Calculated properties

Compound  System  Theory  Smallest-magnitude principal value of the ¹³C hyperfine tensor [MHz]  ¹³C hyperfine tensor eigenvalue with the second-largest absolute value [MHz]  Largest-magnitude principal component of the carbon-13 HFC tensor [MHz]  Core polarisation term of the ¹³C isotropic HFCC [MHz]
4H-silicon carbide  beryllium-on-carbon substitution, 4H polytype, charge +3, spin 1/2, on the quasi-cubic site of C, about C1 symmetry, nucleus: C with 4 Si at 1.84 to 1.90 Å, 3.64 Å from the atom with the most spin  hybrid DFT (HSE06)  12.3  12.5  20.4  -2.34